DFT results

Task: estimate the BEEF-vdW, on RPBE's structures result for the (001) surface of Cu4Be (I4/mmm) (slab: large).
Answer: Cl adsorption energy (BEEF-vdW) -1.08 eV, OH adsorption energy (BEEF-vdW) -0.03 eV and BEEF-vdW adsorption energy of Cl relative to that of OH -1.05 eV

Task: estimate the r2SCAN+D4 result for Hg(NO3)I (Pnma).
Answer: formation energy -0.37 eV/atom